DFT results

formula, theory, shortest C–Ru bond length between adsorbate and surface [Å], shortest O–Ru bond length between adsorbate and surface [Å], max. C-C bond length (adsorbate) [Å], C–O bond length in the adsorbate [Å]
cyclo-[C(C(CH)(CH3))CCHC(CH3)(O)CHCH] on Ru(10-11), rev-vdW-DF2, 2.05, 2.07, 1.53, 1.48